Computed values

crystal	symmetry	functional	remark	result
cubic strontium iridium oxide (Sr₄Ir₆O₁₉)	I23	DFT-r2SCAN	only rough, in a semimetal	ratio of the second-greatest to the greatest of the three principal plasma energies 1
tetragonal copper zinc aluminum telluride (CuZn₂AlTe₄)	I-42m	Boltzmann equation in r2SCAN	-	share of the lattice thermal conductivity that is tunnelling between modes at 300 K by the Boltzmann equation in r2SCAN 0.90 %; ratio of the lattice thermal conductivity in r2SCAN at 300 K in the best direction to that in the worst 1.01; lattice thermal conductivity in r2SCAN at 300 K in the worst direction 11.22 W/(m K); mean width of the phonons, as a share of their frequency, in r2SCAN at 300 K 1.0 %; mean lattice thermal conductivity at 300 K by the Boltzmann equation in r2SCAN 11.26 W/(m K)
tetragonal AgAl₃As₂Te₂	P-4m2	HSEsol	-	volume 26.0 Å³ per atom
monoclinic Ag₂Mg₂O₆Te	C2/m	DFT-r2SCAN	-	density 5.34 g/cm³; energy above competing phases 17 meV/atom; cohesive energy 4.18 eV/atom